First-principles data

Sr₃Pt₄Cd₇ (Immm), (012)-oriented surface by DFT (r2SCAN) → E_surf 0.76 J/m^2
alpha-Pt₂Si, (101)-oriented surface by DFT (PBEsol) → E_surf 1.52 J/m^2